Formula	Case	Method	Remark	Result
bare Pt(111) slab	one impact of a neutral 6.8 eV Xe atom, polar angle of incidence 45°, impact parameters of 0.94 Å and 1.90 Å with respect to two first-layer Pt atoms, surface temperature 0 K, depth counted downward from the top host atom	r2SCAN molecular dynamics	one trajectory, not a mean	projectile KE after 108.8 fs 4.67 eV; projectile KE after 134.4 fs 3.92 eV; projectile KE after 189 fs 4.07 eV; projectile KE after 241.5 fs 4.26 eV; projectile KE after 293.5 fs 4.23 eV; projectile KE after 345.8 fs 4.17 eV
Cl-passivated 2×1 Si(100) surface with each dimer atom capped by a single Cl	one impact of a neutral 25 eV Ar atom, incident along the normal, aimed at a point 0.1 Å from the middle of the widest gap between the top atoms, on a line that passes 1.90 Å from Si 1.2 Å below the top and 0.15 Å from Si 2.5 Å below the top, slab at 0 K, depths below the host's highest atom, negative above it	r2SCAN molecular dynamics	one trajectory, not a mean	projectile KE after 37.3 fs 23.66 eV; projectile KE after 43.4 fs 21.50 eV; projectile KE after 56.9 fs 6.61 eV; projectile KE after 102.7 fs 0.11 eV; projectile KE after 268.3 fs 0.36 eV; projectile KE after 388 fs 0.18 eV
bare W(100) slab	one impact of a neutral 15 eV He atom, perpendicular impact on a slab at 0 K, lateral offsets of 1.16 and 1.63 Å from two uppermost W atoms, depth positive below the highest host atom and negative above	r2SCAN molecular dynamics	one trajectory, not a mean	projectile KE after 18.7 fs 5.30 eV; projectile KE after 23.7 fs 2.83 eV; projectile KE after 26.7 fs 0.92 eV; projectile KE after 30.2 fs 3.09 eV; projectile KE after 43 fs 6.44 eV; projectile KE after 52.6 fs 9.44 eV
bare Cu(111) slab	one impact of a neutral 50 eV Ar atom, normally incident on a substrate at 0 K, aimed 0.1 Å off the center of the widest hollow among the outermost atoms, along a line 1.36 and 1.47 Å from two top-layer copper atoms, depths from the outermost substrate atom, negative on the vacuum side	r2SCAN molecular dynamics	one trajectory, not a mean	projectile KE after 22.7 fs 26.50 eV; projectile KE after 29.2 fs 16.89 eV; projectile KE after 90.4 fs 0.15 eV; projectile KE after 213.7 fs 0.78 eV; projectile KE after 301.7 fs 2.88 eV; projectile KE after 353 fs 3.01 eV
pristine (-111) facet of m-HfO2	one impact of a neutral 35 eV Ar atom, incident along the normal, aimed at a point 0.1 Å from the middle of the widest gap between the top atoms, on a line that passes 0.30 Å from O 2.0 Å below the top and 1.78 Å from Hf 1.5 Å below the top, slab at 0 K, depths below the host's highest atom, negative above it	r2SCAN molecular dynamics	one trajectory, not a mean	projectile KE after 28.9 fs 11.90 eV; projectile KE after 39.9 fs 1.78 eV; projectile KE after 83.1 fs 2.24 eV; projectile KE after 115.8 fs 4.07 eV; projectile KE after 130.3 fs 4.26 eV; projectile KE after 158.8 fs 4.32 eV
rearranged form of amorphous SiO2 with F	one impact of a neutral 25 eV Ar atom, normal incidence, impact parameters 0.56 Å to F (1.4 Å deep) and 0.92 Å to Si (2.3 Å deep), slab at 0 K, depth measured from the topmost host atom, positive inward	r2SCAN molecular dynamics	the total energy wasn't well conserved; one trajectory, not a mean; a learned potential made the glass	projectile KE after 1.2 fs 25.02 eV; projectile KE after 7.1 fs 24.88 eV; projectile KE after 13.1 fs 22.96 eV; projectile KE after 19.8 fs 12.70 eV; projectile KE after 30.8 fs 4.07 eV; projectile KE after 48 fs 2.17 eV